Computed values

HSE06 predicts that the Mg-Pd-In compound Mg₃Pd₄In₂ in P-3m1, #164 has a DOS within ~0.2 eV of EF of 0.292 states/eV per atom.

r2SCAN predicts that Ni2CuSn in Fm-3m (+3% shear strain between [110] and [001]) has a DOS within ~0.2 eV of EF of 0.519 states/eV per atom, a Fermi velocity averaged over the Fermi surface of 6.435 10⁵ m/s, an E_strained − E_unstrained of 3.519 meV atom⁻¹ and a shear component of the stress tensor of 2.936 GPa.

optB88-vdW gives the Nb-Ru compound NbRu₃ in I4/mmm, #139 a DOS within ~0.2 eV of EF of 1.095 states/eV per atom and a Fermi velocity averaged over the Fermi surface of 4.335 10⁵ m/s.

HSE06 gives the Ru-Ni-Ga compound RuNi₂Ga in P4/mmm, #123 a DOS within ~0.2 eV of EF of 0.329 states/eV per atom, a spin polarization near the Fermi level of -49.76 % and a maximum local spin moment of 1.395 μ_B.

HSE06 gives the Ti-Co-Ag compound Ti₆CoAg in I4/mmm, #139 a DOS within ~0.2 eV of EF of 0.756 states/eV per atom.

LDA gives the Mg-Zn-Al compound Mg₂ZnAl in P6₃/mmc, #194 (remark: doubtful) a DOS within ~0.2 eV of EF of 0.326 states/eV per atom.

HSE06 predicts that Ni2PtAl3 in P3m1 (+1% biaxial strain in the (10-10) plane) has a DOS within ~0.2 eV of EF of 0.334 states/eV per atom, an E_strained − E_unstrained of 1.469 meV atom⁻¹ and a ⟨σ∥⟩ (tension positive) of 2.204 GPa.

HSE06 predicts that the Ca-Sn-Bi compound CaSn₂Bi₂ in R-3m, #166 has a DOS within ~0.2 eV of EF of 0.058 states/eV per atom.

PBEsol predicts that Si₂CSn in Pmm2, #25 (at p = 3 GPa) (remark: doubtful: the average over energy may be far from the value at the Fermi level itself, and can even change the other way) has a DOS within ~0.2 eV of EF of 0.405 states/eV per atom.

PBEsol predicts that the U-Rh-Ga compound U₂Rh₂Ga in P4/mbm, #127 has a DOS within ~0.2 eV of EF of 2.193 states/eV per atom, a spin polarization near the Fermi level of 48.01 %, a G_VRH of 33.87 GPa, an E_Hill of 94.43 GPa, a C11 of 189.5 GPa and a C12 of 107.8 GPa.

r2SCAN gives MnCo3Te2Se2 in Cmm2 a DOS within ~0.2 eV of EF of 0.507 states/eV per atom, a spin polarization near the Fermi level of 32.73 % and a maximum local spin moment of 3.958 μ_B.

PBEsol gives BaMoSe3 in Pm-3m a DOS within ~0.2 eV of EF of 0.704 states/eV per atom and a C44 of 29.44 GPa.